Calculated properties

formula  case  theory  remark  result
reaction CH3C(CH2)CH2* → tmm* + H* on Hf/N-terminated HfN(100)  tmm: trimethylenemethane  RPBE//rev-vdW-DF2  -  activation barrier from the adsorbed reactant 1.31 eV
dissociation of adsorbed SiH2Cl2 into adsorbed SiHCl2 and H on PF3-precovered Ni/Si-terminated NiSi(111) (2.6 PF3/nm²)  in-plane cell area 1.16 nm²  optB88-vdW//rev-vdW-DF2  the same calculation in rev-vdW-DF2 missed its lab check on clean surfaces' barriers; the barrier may be too high, as the path starts above the reactants' lowest state; the layer rearranges into a higher form than its reference, and a lower one may exist  activation barrier from the adsorbed reactant 0.77 eV; reverse activation barrier from the separately adsorbed products 2.05 eV; energy of the transition state relative to the gas-phase reactant 0.28 eV
RuCl4* → RuCl3* + Cl* on Ru(0001) with 5.9 × 10¹⁴ Cl atoms/cm² present beforehand  in-plane cell area 1.02 nm²  r2SCAN+rVV10//rev-vdW-DF2  the same calculation in rev-vdW-DF2 missed its lab check on clean surfaces' barriers; an adsorbed state may be short-lived; the barrier may be too high, as the path starts above the reactants' lowest state; only an estimate, as no saddle converged; may be bound too weakly, as this method favours another spin  activation barrier from the adsorbed reactant 0.55 eV
the reaction Ru(C6H6)(chd)* → Ru(cyclo[CCHCHCHCHCH])(chd)* + H* on Al/Ru-terminated RuAl(110)  chd: 1,3-cyclohexadiene  rev-vdW-DF2  this method missed its lab check  activation barrier from the adsorbed reactant 0.26 eV; energy of the transition state relative to the gas-phase reactant -0.85 eV
(CH3)2NNH2(a) → N(CH3)2(a) + NH2(a) on Mo(110) precovered with 2.9 × 10¹⁴ (CH3)3CN/cm²  in-plane cell area 1.75 nm²  optB88-vdW//rev-vdW-DF2  the same calculation in rev-vdW-DF2 missed its lab check on clean surfaces' barriers  activation barrier from the adsorbed reactant 0.34 eV
the reaction cyclo[CH(SiCl2)CHCHCHCH]* → (Cp)* + SiCl2* on Si/Ti-terminated C54-TiSi2(131) (axes a < b < c)  -  r2SCAN+rVV10//rev-vdW-DF2  the same calculation in rev-vdW-DF2 missed its lab check  activation barrier from the adsorbed reactant 0.84 eV
the reaction Cu(P(CH3)3)(acac)* → Cu(acac)* + P(CH3)3* on Al-terminated θ-CuAl2(001) precovered with 15.9 Al per nm²  1.83 nm² cell, acac: acetylacetonate  RPBE//rev-vdW-DF2  an adsorbed state may be short-lived; the top lies below the separated reactants or products  activation barrier from the adsorbed reactant -0.07 eV
reaction Rh(C2H4)2(acac)* → Rh(C2H4)2* + acac* on Rh(211) precovered with 7.9 O per nm²  1.78 nm² cell, acac: acetylacetonate  rev-vdW-DF2  this method missed its lab check on clean surfaces' barriers; the surface itself rearranges; the barrier may be too high, as the path starts above the reactants' lowest state; the saddle has no imaginary mode on a rigid slab; the layer rearranges into a higher form than its reference, and a lower one may exist; DFT didn't follow the whole path  activation barrier from the adsorbed reactant 1.49 eV
the reaction SiCl2OC(CH3)(CHC(CH3)(O))* → SiClOC(CH3)(CHC(CH3)(O))* + Cl* on Co/Si-terminated CoSi2(110)  -  RPBE//rev-vdW-DF2  -  activation barrier from the adsorbed reactant 0.25 eV
dissociation of adsorbed CH2CCHCCH into adsorbed CH2CCH and CHC on the Al-terminated NiAl(100) surface  -  RPBE//rev-vdW-DF2  -  activation barrier from the adsorbed reactant 1.52 eV; energy of the transition state relative to the gas-phase reactant -1.84 eV
surface reaction HCOOH_ads → COOH_ads + H_ads on Ir(111) with 7.8 × 10¹⁴ cm⁻² of preadsorbed Cl  in-plane cell area 1.03 nm²  optB88-vdW//rev-vdW-DF2  the same calculation in rev-vdW-DF2 missed its lab check on clean surfaces' barriers; the layer rearranges into a higher form than its reference, and a lower one may exist; the search may have missed a lower arrangement of the layer  activation barrier from the adsorbed reactant 0.64 eV; reverse activation barrier from the separately adsorbed products 0.90 eV; energy of the transition state relative to the gas-phase reactant 0.28 eV
CH3NCH2(ads) → CH3NCH(ads) + H(ads) on Si-terminated Mo5Si3(110)  -  r2SCAN+rVV10//rev-vdW-DF2  the same calculation in rev-vdW-DF2 missed its lab check; the barrier may be too low, as DFT didn't follow the whole path  activation barrier from the adsorbed reactant 1.23 eV; energy of the transition state relative to the gas-phase reactant -1.23 eV
dissociation step *CCN → *CN + *C on the (111) facet of Pt  -  RPBE//rev-vdW-DF2  -  activation barrier from the adsorbed reactant 1.58 eV
Al(CH3)3Cl* → Al(CH3)2Cl* + CH3* on W(110)  -  RPBE//rev-vdW-DF2  a bond is so stretched that an adsorbate may be little more than its pieces  activation barrier from the adsorbed reactant 0.03 eV
I loss from adsorbed cyclo[CH(SiI)CHCHCHCH] to give adsorbed cyclo[CH(Si)CHCHCHCH] and adsorbed I on Sc/Si-terminated ScSi(010) (axes ordered c < a < b)  -  RPBE//rev-vdW-DF2  -  activation barrier from the adsorbed reactant 0.23 eV
the reaction Si2Cl6* → 2 SiCl3* on Co/Si-terminated CoSi(100) precovered with 6.8 Cl per nm²  1.17 nm² cell  r2SCAN+rVV10//rev-vdW-DF2  the same calculation in rev-vdW-DF2 missed its lab check on clean surfaces' barriers; the energy of spin polarization is rev-vdW-DF2's; the layer rearranges into a higher form than its reference, and a lower one may exist; only an estimate, as no saddle converged; the slab's lower magnetic state isn't used  activation barrier from the adsorbed reactant 3.85 eV; energy of the transition state relative to the gas-phase reactant 3.34 eV